{"formula": "monoclinic SnPt2S6", "sg": "C2/m", "xc": "HSE06", "calculated layer band gap [eV]": 2.36}
{"formula": "monoclinic InSiS3", "sg": "C2/m", "xc": "HSE06", "calculated layer band gap [eV]": 2.49}